Crystal; Symmetry; Functional; Result; measured
chalcopyrite CuAlS2; I-42d; HSE06; "calculated least direct gap 3.15 eV; density 3.44 g/cm³; energy above competing phases -89 meV/atom"; band gap 3.5 eV (chalcopyrite), density 3.47 g/cm³ (chalcopyrite)
cubic Al2 Ge3 O12 Sr3; No. 230; HSE06; "calculated least direct gap 5.30 eV; calculated band gap with spin-orbit coupling 5.29 eV; density 5.05 g/cm³; energy above competing phases 41 meV/atom"; -